Simulation summary

According to DFT (PBEsol), a foreign Pt atom on the (111) crystal face of copper in #225 (unreconstructed vicinal (332) surface, close-packed B-type steps (triangular microfacet), terrace width 11.7 Å, Pt adatom in an fcc hollow site on the terrace, one per 7.6 Å of step length) has a height above the unrelaxed terrace of 1.80 Å and a shortest Pt-Cu distance of 2.40 Å.
According to DFT (PBEsol), the solute Sn on the (111) surface of Rh in Fm-3m (unreconstructed, with the B step (close-packed, with a triangular microfacet), on the vicinal (332) surface with terraces 12.3 Å wide, one Sn per 8.0 Å of step, with Sn as an adatom on the terrace, in an fcc hollow) has a height above the unrelaxed terrace of 2.09 Å and a shortest Sn-Rh distance of 2.63 Å.